{"compound": "bcc elemental iron", "system": "neutral interstitial hydrogen atom, supercell size: 32 atoms, reference: pure elements", "method": "r²SCAN+rVV10", "remark": "doubtful: it includes the strain energy of another functional's geometry", "formation energy [eV]": 0.24}
{"compound": "monoclinic Al5 Ga1 N6", "space_group": "Cm, #8", "system": "neutral interstitial hydrogen atom, supercell size: 36 atoms, reference: pure elements", "method": "r²SCAN+D3(BJ)", "remark": "doubtful: it includes the strain energy of another functional's geometry", "formation energy [eV]": 3.32}
{"compound": "monoclinic Hg1 P4", "space_group": "P2₁/c, #14", "system": "neutral mercury vacancy defect, 40-site supercell, μ_P at the P-rich limit", "method": "r²SCAN+D3(BJ)-ATM", "remark": "doubtful: it includes the strain energy of another functional's geometry", "formation energy [eV]": 1.76}
{"compound": "cubic calcium difluoride (CaF₂)", "space_group": "Fm-3m, #225", "system": "neutral fluorine vacancy defect, 24-site supercell, μ_Ca at the Ca-rich limit", "method": "optB88-vdW", "formation energy [eV]": 0.70}